First-principles data

[SevenNet-l3i5+D3(BJ) (machine-learned potential)] ScIn2GaN4 in R-3m, (11-20) surface plane, 8.0 Å thick layer: surface energy = 1.85 J/m2
[PET-OMat-S (machine-learned potential)] CoCu4 in C2/m: lowest optical phonon at the zone centre (negative if imaginary) = 133.5 cm⁻¹
[DFT (PBE)] Si2N2O in Cmc21, Cl substituting for O, 1 in 6: calculated widest gap near the Fermi level = 3.731 eV, calculated gap between filled and empty levels = 0.506 eV
[DFT (PBEsol)] Mo4Re in C2/m, (100) surface plane, 12.7 Å thick layer: density of states within about 0.2 eV of the Fermi level = 0.843 states/eV per atom